Formula; Space group; Case; Theory; Remark; Formation energy with Fermi level in mid gap [eV]
Rb3PdH5; P4/mbm; Sr_Rb, site 4h at 0.18 0.68 0.5, in equilibrium with the phases into which the crystal would decompose; r2SCAN with HSE06 band edges; further charges may be stable; -0.21
ZnTaO3F; P-1; Cl on O's site, site 2i at 0.21 0.38 0.9, in the growth that favours it most; r2SCAN with HSE06 band edges; -; 0.38